Calculated properties

| Compound | Symmetry | System | Functional | Remark | Result |
|---|---|---|---|---|---|
| Ti4CN3 | Cmmm, orthorhombic | uniaxially strained by +3.6% along [001], zero transverse strain | GFN1-xTB (tight binding) | - | E_strain 14.87 meV per atom; axial stress under uniaxial loading (tensile positive) 12.49 GPa |
| HfNb3S8 | P-3m1, trigonal | - | PBE+D3(BJ) | - | calculated band-gap energy 0.00 eV |
| CoNiCuAl | F-43m, cubic | - | DFT (r2SCAN) | not the ground state; doubtful | average volume per atom 11.7 Å³ per atom |
| RuPtO4 | Cmmm, orthorhombic | - | vdW-DF | - | average DOS within approximately ±0.2 eV of the Fermi level 0.680 states/eV per atom |